KLiZnS2 (I-4m2) was studied in MS2, where its theoretical smallest direct gap equals 3.115 eV.

AgAs2NiSr (I-4m2) was studied in r2SCAN meta-GGA, where its density of states within about 0.2 eV of the Fermi level equals 0.346 states/eV per atom.